Calculated properties

Crystal, Space group, Functional, Remark, ΔE (vs. P6222 phase) [meV/atom]
SiSe2, P42/mnm, PET-OMat-S+D3(BJ) (machine-learned potential), -, -2.72
TaSi2, P6/mmm, DFT (PBE), doubtful: it includes the strain energy of another functional's geometry, 499.6
SnO2, P3121, r2SCAN meta-GGA, -, -87.87
C11b WSi2, -, MACE-MPA-0 (machine-learned potential), -, -72.00